First-principles data

1. trigonal K3CaNi2F9 (P-3m1): r2SCAN+U Ni–F nearest-neighbor distance 1.98 angstrom, Ca–F nearest-neighbor distance 2.20 angstrom, K–F nearest-neighbor distance 2.84 angstrom
2. FrW2O6 (I41/amd): r2SCAN+U W–O nearest-neighbor distance 1.93 angstrom, Fr–O nearest-neighbor distance 3.26 angstrom
3. phenakite-type Li2BeF4: r²SCAN Be–F nearest-neighbor distance 1.55 angstrom, Li–F nearest-neighbor distance 1.84 angstrom
4. monoclinic Cs6InP3 (P21/m): r2SCAN+rVV10 In–P nearest-neighbor distance 2.51 angstrom, Cs–P nearest-neighbor distance 3.50 angstrom, d_NN(Cs–Cs) 3.56 angstrom